Computed values

gaseous NiCp(allyl), name: (allyl)(cyclopentadienyl)nickel by ωB97M-V//ωB97X-D3(BJ) → Ni 3d share of the extra electron's orbital in the relaxed anion 50 %, C 2p share of the extra electron's orbital in the relaxed anion 47 %, root-mean-square radius of the extra electron's orbital in the relaxed anion 1.9 Å
gaseous NiCl2(C2H4), name: dichloro(ethylene)nickel by ωB97M-V//ωB97X-D3(BJ) → Ni 3d share of the extra electron's orbital in the relaxed anion 90 %, Cl 3p share of the extra electron's orbital in the relaxed anion 10 %, root-mean-square radius of the extra electron's orbital in the relaxed anion 1.1 Å
gaseous Ni(OH)(Me-amd), name: (N,N'-dimethylacetamidinato)(hydroxo)nickel by ωB97M-V//ωB97X-D3(BJ) → Ni 3d share of the extra electron's orbital in the relaxed anion 82 %, Ni 4s share of the extra electron's orbital in the relaxed anion 12 %, root-mean-square radius of the extra electron's orbital in the relaxed anion 1.1 Å
gaseous NiHF, name: fluorohydridonickel by ωB97M-V//ωB97X-D3(BJ) → Ni 3d share of the extra electron's orbital in the relaxed anion 71 %, Ni 4s share of the extra electron's orbital in the relaxed anion 25 %, root-mean-square radius of the extra electron's orbital in the relaxed anion 1.2 Å
gaseous NiCp(OH), name: (cyclopentadienyl)(hydroxo)nickel by ωB97M-V//ωB97X-D3(BJ) → Ni 3d share of the extra electron's orbital in the relaxed anion 74 %, Ni 4s share of the extra electron's orbital in the relaxed anion 14 %, C 2p share of the extra electron's orbital in the relaxed anion 9 %, root-mean-square radius of the extra electron's orbital in the relaxed anion 1.3 Å
gaseous Ni(OAc)2, name: bis(acetato)nickel by ωB97M-V//ωB97X-D3(BJ) → Ni 3d share of the extra electron's orbital in the relaxed anion 86 %, Ni 4s share of the extra electron's orbital in the relaxed anion 12 %, root-mean-square radius of the extra electron's orbital in the relaxed anion 1.0 Å
gaseous NiBr(NH2), name: amidobromonickel by ωB97M-V//ωB97X-D3(BJ) → Ni 3d share of the extra electron's orbital in the relaxed anion 83 %, Ni 4s share of the extra electron's orbital in the relaxed anion 15 %, root-mean-square radius of the extra electron's orbital in the relaxed anion 1.0 Å
gaseous NiOBr, name: bromooxonickel by ωB97M-V//ωB97X-D3(BJ) → Ni 3d share of the extra electron's orbital in the relaxed anion 69 %, Ni 4s share of the extra electron's orbital in the relaxed anion 21 %, O 2p share of the extra electron's orbital in the relaxed anion 10 %, root-mean-square radius of the extra electron's orbital in the relaxed anion 1.1 Å